Calculated properties

## In6GaAlN8 (space group Pm), at 6 GPa
DFT-PBE results
calculated VBM–CBM gap: 0.15 eV

## TiZrHfO6 (space group #156)
DFT-r2SCAN results
hole effective mass (harmonic mean over directions): 0.712 m0

## WTiN (space group #8), -2.25% biaxial strain in the (001) plane
PET-OMAD-S (machine-learned potential) results
E(ε) − E(0): 13.60 meV/atom
mean in-plane normal stress in the tension-positive convention: -8.455 GPa

## SiGe (space group #51)
DFT (LDA) results
K0: 86 GPa

## Cu2ZnSnSe4 (space group I-42m), -0.75% biaxial strain in the (100) plane
DFT-PBEsol results
length of lattice vector c: 11.24 Å
crystallographic density Dx: 5.762 g/cm3
average nearest-neighbor distance: 2.415 Å
minimum first-shell coordination distance d_min of Sn: 2.588 Å
maximum first-shell Sn–neighbour separation r_max: 2.588 Å
ε⊥ (normal to the (100) plane): 0.974 %
measured: unstrained Cu2ZnSnSe4 (stannite, I-42m): a = 5.681, c = 11.34 Å (300 K), density = 5.675 g/cm³ (300 K, X-ray)

## WO2Cl2 (space group #26), -2% uniaxial strain along [100]
DFT-PBEsol results
remark: doubtful
hole effective mass (harmonic mean over directions): 1.634 m0

## In3P2Sb (space group #44)
r2SCAN0 results
calculated VBM–CBM gap: 1.37 eV

## MnAu (space group C2/m), -1.5% biaxial strain in the (100) plane
rSCAN results
magnetic moment: 0.00 μB per atom

## CrRb3Br6 (space group #139), at 2 GPa
DFT-PBEsol results
volume per atom: 35.2 Å^3/atom

## Ga2SeS (space group #187)
r2SCAN+rVV10 results
remark: doubtful: it includes the strain energy of another functional's geometry
formation energy: -0.73 eV per atom

## MoTe2, 2D sheet
PW91 results
DOS within ~0.2 eV of EF: 0.221 states/eV per atom

## Pb3Sn2S2Se3 (space group R-3m), +3% biaxial strain in the (10-10) plane
PET-MAD-S 1.6 (machine-learned potential) results
volume per atom: 28.4 Å^3/atom